Calculations on Ca1 Se2 Sn1 in P4/mmm, #123 with DFT-LDA (remark: doubtful: the cell and its end members may not have kept one structure) yield an energy of mixing from SnSe and CaSe in the Fm-3m structure of 22.98 meV/atom.

Calculations on Ca3 Se4 Sn1 in Pm-3m, #221 with PET-OMAD-S (machine-learned potential) (remark: doubtful: the cell and its end members may not have kept one structure) yield an energy of mixing from SnSe and CaSe in the Fm-3m structure of 0.510 meV/atom.